PBEsol, with the gap widened to HSE06's run on InRbTe2 in I4/mcm, carriers: electrons finished: electronic part of the relative permittivity after widening the bandgap to that of HSE06 = 6.4, static relative permittivity ε_r with the bandgap opened to match HSE06 = 10.1
r2SCAN+rVV10 run on FLi7 in R-3m finished: plasma frequency spread Δω_p (max − min) = 6.43 eV
an independent-particle absorption spectrum (r2SCAN+rVV10, shifted to HSE06's gap) run on AgI3 in C2 finished: birefringence Δn at 589 nm = 4.665, computed optical absorption edge minus bandgap = 0.06 eV
r²SCAN run on AuInMg in P42/mmc finished: flat-surface solar absorptance = 22 %, negative of the ratio of the real to the imaginary part of the permittivity at 633 nm = 1.11, R at 633 nm = 73 %, visible light transmittance of a film 10 nm thick = 30 %, ΔR between polarizations at 633 nm = 4 points